1. rock-salt argentous fluoride, uniaxial [001] strain of -2.4%: revPBE average Fermi velocity 2.257 10⁵ m/s
2. WMo2 (space group C2/m), -2% (001) biaxial strain: EAM (force field) average volume per atom 15.4 Å3/atom
3. In3P2As (space group P3m1), -0.75% (0001) biaxial strain: HSE06@PBE calculated Eg (direct) 1.080 eV
4. TiVO4 (space group P2_1/c): DFT-HSE06 highest spin moment of any atom 0.992 μ_B
5. YScAl2O6 (space group P21/c): DFT-PBE directional harmonic mean hole mass ⟨1/mh*⟩⁻¹ 1.196 m_0
6. Sm-123 (Sm123), -1% (001) biaxial strain: PET-OMat-S (machine-learned potential) strain energy per atom 2.358 meV atom⁻¹, average in-plane stress (σxx + σyy)/2 (tensile > 0) -2.763 GPa
7. HfSiC2 (space group R3m), +3% (0001) biaxial strain: DFT-PBEsol (remark: doubtful) directional harmonic mean hole mass ⟨1/mh*⟩⁻¹ 2.685 m_0, strain energy per atom 23.30 meV atom⁻¹
8. InScAsI (space group P-6m2): DFT-PBE (remark: doubtful: it includes the strain energy of another functional's geometry) ΔEf -0.64 eV/atom
9. HfTiFe2H2 (space group Amm2): MACE-MPA-0 (machine-learned potential) min. optical phonon freq. at Γ (imag. as negative) 97.58 cm⁻¹
10. MgZnO2 (space group R3m), +1.6% (0001) biaxial strain, out-of-plane dimension fixed: DFT (LDA) calculated energy gap 1.50 eV [measured: Mg0.5Zn0.5O (alloy): band gap 4.5 eV (film)]
11. bcc molybdenum: DFT-PBE bulk modulus B0 261 GPa [measured: bulk modulus 261 GPa (bcc)]
12. KBa3Ru2O9 (space group P63/mmc): MACE-MPA-0 (machine-learned potential) ΔEf -1.96 eV/atom